(0001)-oriented rhombohedral GdCsS₂ surface (space group R3̄m), terminated by a half-occupied layer of Cs over S, from the bulk band edges; HSE06; electron affinity χ -0.73 eV
alpha-Zr₅Si₄, dilute Ga impurity; r2SCAN (remark: it replaces Si); dissolution enthalpy under solute-saturated conditions 0.26 eV; solute relaxation volume 2.8 Å³ per solute atom
(001)-oriented monoclinic Ga₂Ir₂Ba₂B surface (space group C2/m), terminated by Ba over Ga; r2SCAN; Δz of surface Ba (positive away from the slab center) -0.08 angstrom
pseudowollastonite-type barium germanate, C(O), 8f site at (0.11, 0.31, 0.75); r²SCAN with HSE06 band edges; number of unpaired electrons in the +4 charge state 0.00; number of unpaired electrons in the +3 charge state 1; number of unpaired electrons in the +2 charge state 0.00; number of unpaired electrons in the +1 charge state 1; number of unpaired electrons in the 0 charge state 0.00; number of unpaired electrons in the -1 charge state 1